Calculated properties

When a (010)-oriented As4 Cu1 Pd1 Sr2 surface in #38 (11.0 Å thick layer) is calculated with r2SCAN meta-GGA, the surface energy is 0.9 J/m². We ran r²SCAN+rVV10 on a (110)-oriented Fe1 W3 surface in #225 (8.7 Å thick layer) (remark: doubtful: it includes the strain energy of another functional's geometry) and found that its surface energy is 3.5 J/m². We ran HSE06 hybrid DFT on the (010) surface of Ca2Fe2Ge2N in C2/m (9.8 Å film) (remark: doubtful: it includes the strain energy of another functional's geometry) and found that its surface energy is 1.4 J/m². We ran r2SCAN meta-GGA on a (100)-oriented Al4 As3 Ga1 Sb2 surface in #119 (8.3 Å thick layer) and found that its surface energy is 0.7 J/m².